DFT results

Cd4HgTe5 (I-4), +2% biaxial strain in the (001) plane, other dimensions held / DFT-PBEsol / mean nearest-neighbor separation 2.848 Å / shortest Cd nearest-neighbour distance 2.847 Å / longest Cd–X distance (X = first-shell neighbor) 2.848 Å